formula  space group  system  functional  spread in the absorption edge across light polarizations [eV]  α at λ = 589 nm [per μm]  theoretical maximum solar cell efficiency for a film 500 nm thick [%]  electronic contribution to the relative permittivity at the independent-particle level
CdAlSbTe  Pmn21  gap: own, wavelength: 589, thickness: 500  r2SCAN with independent particles and HSEsol's gap  0.11  2.17  22.1  8.67